compound  space group  system  functional  remark  A_iso(¹⁷⁷Hf) [MHz]  ¹⁷⁷Hf anisotropic hyperfine parameter b (A∥ = a + 2b) [MHz]
monoclinic hafnia  P21/c, No. 14  F–S defect pair (F_O–S_O), charge 0, spin 1/2, on the O site with 3 Hf at a mean 2.08 Å and the O site with 3 Hf at a mean 2.08 Å, about C1 symmetry, nucleus: Hf with 7 O at 2.05 to 2.26 Å, 3.17 Å from the atom with the most spin  HSE  hardly checked against measurements for such a metal; this charge is never the stable one; the orbital term is left out, and may be large; the isotropic part lacks core polarization  -19.6  4.73